Computed values

[AM05] Ba3Ti2O7 in Fmm2: enthalpy of formation = -3.18 eV atom⁻¹
[r2SCAN meta-GGA] monoclinic ZrTi2NbSi8 in Pm, monoclinic: enthalpy of formation = -0.52 eV atom⁻¹